First-principles data

Within r2SCAN, substitutional Zn on the Cu sublattice at the Σ5 (310)/[001] STGB in θ-CuAl2 (ground-state solute position, one solute per 0.91 nm² of boundary) is found to have a r_min(Zn–Cu) measured from the solute of 2.33 Å, a r_min(Zn–Al) measured from the solute of 2.48 Å, a q_Bader of the Zn solute of -1.29 e and a Voronoi volume of the Zn solute of 13.4 Å^3. Within PBEsol on r2SCAN geometries, Al on Ti's site (1.0 Å outside the electrode's outer plane; nearest its centre are Al at 0.0 Å, O at 1.7 Å and O at 1.8 Å) in a stack of O-enriched TiN(001)/monoclinic ZrO2(010)/TiN(001) heterostructure (O excess of 5.5 nm⁻²) (remark: atoms' shifts narrowly missed their lab check; one small model of the interface; atoms move off their sites) is found to have a defect-induced initial-state Ti 2p core-level shift for one atom 3.2 Å from the defect center of 0.13 eV, a defect-induced initial-state Ti 2p core-level shift for one atom 3.3 Å from the defect center of -0.11 eV, an initial-state ΔBE(O 1s) due to the defect (single atom, lower ΔBE of 2 site types 3.4 Å from defect center) of 0.00 eV, an initial-state O 1s core-electron binding energy shift (ΔCEBE) induced by the defect on one atom lying 3.4 Å from its centre, the higher in value of 2 classes at that radius of 0.07 eV, a defect-induced initial-state Zr 3d core-level shift for one atom 3.4 Å from the defect center of -0.08 eV and a defect-induced initial-state Ti 2p core-level shift for one atom 3.4 Å from the defect center of -0.14 eV.